First-principles data

DFT (LDA) run on monoclinic AgP2SbSe6 [C2], freestanding sheet, 1-layer slab finished: CBM depth below vacuum = 4.37 eV